Task: estimate the transition-state theory on PBEsol with r2SCAN+rVV10's prefactor result for a single Ru adatom on Ta(110) with both in-plane lattice constants reduced by 1.5% (remark: not checked against measurements).
Answer: rate per path of hopping in the easiest direction (25 °C) 42 s⁻¹, rate per path of hopping in the easiest direction (100 °C) 5700 s⁻¹, rate per path of hopping in the easiest direction (250 °C) 1.5e+06 s⁻¹ and rate per path of hopping in the easiest direction (400 °C) 3.4e+07 s⁻¹

Q: What does transition-state theory on RPBE with PBEsol's prefactor give for an isolated Cu adatom on W(110) with 25% Mn in the top layer (remark: not checked against measurements; the added element's arrangement is assumed)?
A: The rate per path of hopping in the easiest direction (25 °C) is 1e+07 s⁻¹, the rate per path of hopping in the easiest direction (100 °C) is 1.2e+08 s⁻¹, the rate per path of hopping in the easiest direction (250 °C) is 1.9e+09 s⁻¹ and the rate per path of hopping in the easiest direction (400 °C) is 8.8e+09 s⁻¹.

Q: What does transition-state theory on PBEsol with r2SCAN+rVV10's prefactor give for a lone Ni atom adsorbed on Cu(111) with both in-plane lattice constants expanded by 1.5% (remark: not checked against measurements; only a scale, as the barrier is under 3 kT)?
A: The rate per path of hopping in the easiest direction (25 °C) is 2.5e+11 s⁻¹, the rate per path of hopping in the easiest direction (100 °C) is 3.8e+11 s⁻¹, the rate per path of hopping in the easiest direction (250 °C) is 6.3e+11 s⁻¹ and the rate per path of hopping in the easiest direction (400 °C) is 8.4e+11 s⁻¹.

Q: What does transition-state theory on RPBE give for an isolated Mo adatom on Co(0001) with 25% Ti in the top layer (remark: not checked against measurements; the added element's arrangement is assumed)?
A: The rate per path of hopping in the easiest direction (25 °C) is 2.2e-08 s⁻¹, the rate per path of hopping in the easiest direction (100 °C) is 0.00027 s⁻¹, the rate per path of hopping in the easiest direction (250 °C) is 13 s⁻¹ and the rate per path of hopping in the easiest direction (400 °C) is 4900 s⁻¹.

Task: estimate the transition-state theory on r2SCAN+rVV10 result for a single Co adatom on one pseudomorphic layer of W grown on Ru(0001) (remark: not checked against measurements; functionals disagree on its spin; the added element's arrangement is assumed; only a scale, as the barrier is under 3 kT).
Answer: rate per path of hopping in the easiest direction (250 °C) 2.2e+11 s⁻¹ and rate per path of hopping in the easiest direction (400 °C) 3.9e+11 s⁻¹

Task: estimate the transition-state theory on RPBE with PBEsol's prefactor result for the Cu adatom on pseudomorphic 2 ML Ru/Rh(111) (remark: not checked against measurements; the added element's arrangement is assumed).
Answer: rate per path of hopping in the easiest direction (25 °C) 5.5e+10 s⁻¹

Q: What does transition-state theory on r2SCAN+rVV10 give for a lone Ag adatom on TiN(111) with O filling all the sites that the next N layer would occupy (remark: this method missed its lab check on barriers; an idealized termination)?
A: The rate per path of hopping in the easiest direction (25 °C) is 5e+10 s⁻¹.

Task: estimate the transition-state theory on PBEsol with r2SCAN+rVV10's prefactor result for a single Cu adatom on one pseudomorphic layer of Ag grown on Mo(110) (remark: not checked against measurements; the clean slab's structure differs between functionals; the added element's arrangement is assumed).
Answer: rate per path of hopping in the easiest direction (25 °C) 1.4e+07 s⁻¹, rate per path of hopping in the easiest direction (100 °C) 1.6e+08 s⁻¹, rate per path of hopping in the easiest direction (250 °C) 2.5e+09 s⁻¹ and rate per path of hopping in the easiest direction (400 °C) 1.1e+10 s⁻¹

Task: estimate the transition-state theory on rev-vdW-DF2 with r2SCAN+rVV10's prefactor result for a single Au adatom on Si(100)-(2×1):Cl (1 Cl per Si dimer atom) (remark: the same calculation in r2SCAN+rVV10 missed its lab check on barriers; it lies within the top layers, so is no ordinary adatom).
Answer: rate per path of hopping in the easiest direction (25 °C) 2.1e+09 s⁻¹, rate per path of hopping in the easiest direction (100 °C) 6.8e+09 s⁻¹ and rate per path of hopping in the easiest direction (250 °C) 2.6e+10 s⁻¹

Task: estimate the transition-state theory on PBEsol with r2SCAN+rVV10's prefactor result for a single Cu adatom on a pseudomorphic monolayer Cu film on Ir(111) (remark: not checked against measurements; the added element's arrangement is assumed).
Answer: rate per path of hopping in the easiest direction (25 °C) 3.6e+10 s⁻¹ and rate per path of hopping in the easiest direction (100 °C) 8.3e+10 s⁻¹